Computed values

Within r2SCAN+rVV10 with HSE06 band edges, the I4/mmm Ca4Sb2O(001)/Aea2 Si2CN4(100) heterointerface is found to have a valence band step from Si2CN4 to Ca4Sb2O of 2.12 eV and a conduction band step from Si2CN4 to Ca4Sb2O of -2.28 eV. the R3m MoS2(0001)/Pnma SrCaGe(001) heterointerface was studied in r2SCAN+rVV10 with HSE06 band edges, where its valence band step from SrCaGe to MoS2 equals -0.923 eV and its conduction band step from SrCaGe to MoS2 equals -0.369 eV. the Pm-3m SrTiO3(100)/Pnma Sb2Se3(100) heterointerface was studied in r2SCAN+rVV10 with HSE06 band edges, where its valence band step from Sb2Se3 to SrTiO3 equals -1.41 eV and its conduction band step from Sb2Se3 to SrTiO3 equals 0.581 eV. the P42/nmc HfO2(001)/R-3m BaNiF6(10-10) heterointerface was studied in r2SCAN+rVV10 with HSE06 band edges, where its valence band step from BaNiF6 to HfO2 equals 2.27 eV and its conduction band step from BaNiF6 to HfO2 equals 4.59 eV. Within r2SCAN+rVV10 with HSE06 band edges, C2/m ZnV2O6(10-1) on Fm-3m LiCl(100) is found to have a valence band step from LiCl to ZnV2O6 of -0.0125 eV and a conduction band step from LiCl to ZnV2O6 of -4.32 eV. P63/mmc BN(0001) on I-42d AgInTe2(001) was studied in r2SCAN+rVV10 with HSE06 band edges, where its valence band step from AgInTe2 to BN equals -1.19 eV and its conduction band step from AgInTe2 to BN equals 3.53 eV. Within r2SCAN+rVV10 with HSE06 band edges, the Pm-3m SrTiO3(100)/Fd-3m Ge(100) heterointerface is found to have a valence band step from Ge to SrTiO3 of -3.10 eV and a conduction band step from Ge to SrTiO3 of -0.438 eV. Within r2SCAN+rVV10 with HSE06 band edges, the P63mc AlN(0001)A/P63/mmc WS2(0001) heterointerface is found to have a valence band step from WS2 to AlN of -0.606 eV and a conduction band step from WS2 to AlN of 3.53 eV. Within r2SCAN+rVV10 with HSE06 band edges, the Pmc21 AlGaN2(100) [wurtzite (11-20)]/I4/mmm KAgO(101) heterointerface is found to have a valence band step from KAgO to AlGaN2 of -0.863 eV and a conduction band step from KAgO to AlGaN2 of 0.566 eV. Within r2SCAN+rVV10 with HSE06 band edges, the P21/c XeF3(10-1)/R-3m Ge4As2Te7(0001) heterointerface is found to have a valence band step from Ge4As2Te7 to XeF3 of -3.92 eV. Within r2SCAN+rVV10 with HSE06 band edges, the P2/c InNbO4(11-1)/P63mc CdSe(10-10) heterointerface is found to have a valence band step from CdSe to InNbO4 of -2.21 eV and a conduction band step from CdSe to InNbO4 of 1.21 eV. the R-3c AlF3(01-12)/Fm-3m PbSe(100) heterointerface was studied in r2SCAN+rVV10 with HSE06 band edges, where its valence band step from PbSe to AlF3 equals -9.18 eV and its conduction band step from PbSe to AlF3 equals 1.26 eV. the I4/mcm AgAuF4(110)/I-42d CuGaSe2(110) heterointerface was studied in r2SCAN+rVV10 with HSE06 band edges, where its valence band step from CuGaSe2 to AgAuF4 equals -1.16 eV and its conduction band step from CuGaSe2 to AgAuF4 equals -0.220 eV. the P-3m1 HfSe2(0001)/P4mm PbTiO3(100) heterointerface was studied in r2SCAN+rVV10 with HSE06 band edges, where its valence band step from PbTiO3 to HfSe2 equals 0.246 eV and its conduction band step from PbTiO3 to HfSe2 equals -1.61 eV. the Fd-3m Si(100)/P42/mnm GeO2(100) heterointerface was studied in r2SCAN+rVV10 with HSE06 band edges, where its valence band step from GeO2 to Si equals 3.42 eV and its conduction band step from GeO2 to Si equals 0.790 eV. R-3m KHoS2(0001) on R-3m NaHoS2(0001) was studied in r2SCAN+rVV10 with HSE06 band edges (remark: 4f levels left out), where its valence band step from NaHoS2 to KHoS2 equals 0.0328 eV and its conduction band step from NaHoS2 to KHoS2 equals 0.103 eV. Within r2SCAN+rVV10 with HSE06 band edges, the I4/mcm SrS2(100)/P42/mnm TiO2(100) heterointerface is found to have a valence band step from TiO2 to SrS2 of 2.19 eV and a conduction band step from TiO2 to SrS2 of 1.20 eV. Pnma Sb2S3(100) on Fm-3m Mg2Si(110), fit 2 was studied in r2SCAN+rVV10 with HSE06 band edges, where its valence band step from Mg2Si to Sb2S3 equals -0.604 eV and its conduction band step from Mg2Si to Sb2S3 equals 0.643 eV. Within r2SCAN+rVV10 with HSE06 band edges, the Fm-3m K2SiF6(111)/P-3m1 HfS2(0001) heterointerface is found to have a valence band step from HfS2 to K2SiF6 of -2.95 eV and a conduction band step from HfS2 to K2SiF6 of 5.40 eV. Within r2SCAN+rVV10 with HSE06 band edges, the Pbam Bi2Al4O9(010)/P42/mnm ZnF2(100) heterointerface is found to have a valence band step from ZnF2 to Bi2Al4O9 of 1.66 eV and a conduction band step from ZnF2 to Bi2Al4O9 of -0.632 eV. the Cmc21 BaMgF4(010)/Fm-3m MgO(100) heterointerface was studied in r2SCAN+rVV10 with HSE06 band edges, where its valence band step from MgO to BaMgF4 equals -4.11 eV and its conduction band step from MgO to BaMgF4 equals -1.33 eV. Within r2SCAN+rVV10 with HSE06 band edges, P21/c Ag2SiS3(001) on F-43m BP(110), fit 2 is found to have a valence band step from BP to Ag2SiS3 of -0.709 eV and a conduction band step from BP to Ag2SiS3 of -0.152 eV. Within r2SCAN+rVV10 with HSE06 band edges, the Pnma Ba3GeO(010)/Pm-3m SrTiO3(100) heterointerface is found to have a valence band step from SrTiO3 to Ba3GeO of 3.06 eV and a conduction band step from SrTiO3 to Ba3GeO of 0.302 eV. the Pnnm In4Se3(010)/P63/mmc SrCuAs(10-10) heterointerface was studied in r2SCAN+rVV10 with HSE06 band edges, where its valence band step from SrCuAs to In4Se3 equals -0.940 eV and its conduction band step from SrCuAs to In4Se3 equals -0.841 eV.